First-principles data

Ir(111) with a quarter monolayer of O adsorbed at fcc hollows in a (2×2) pattern, surface Ir atom (bonded to H and 9 Ir; 1.2 Å below the adsorbate-free surface's top heavy atom) beside intact adsorbed SiMe3(NHSiMe3), areal coverage of 0.98 per square nanometer by RPBE ΔSCF on r²SCAN+rVV10 geometries (remark: its lab check passed, but had no case like this) => Fermi-referenced Ir 4f7/2 XPS binding energy calibrated to a single measured peak 60.29 eV, Ir 4f7/2 core-level shift with respect to the substrate line -0.52 eV